Calculated properties

compound; symmetry; case; functional; Seebeck coefficient S at T = 600 K and doping concentration 1e+18 cm⁻³ [μV K⁻¹]; Seebeck coefficient S at T = 600 K and doping concentration 1e+19 cm⁻³ [μV K⁻¹]; Seebeck coefficient S at T = 600 K and doping concentration 1e+20 cm⁻³ [μV K⁻¹]; Seebeck coefficient S at T = 600 K and doping concentration 1e+21 cm⁻³ [μV K⁻¹]
Ag(C₄H₄N₂)(NO₂); C2/c; holes; HSE06 + spin-orbit coupling; 722; 524; 326; 139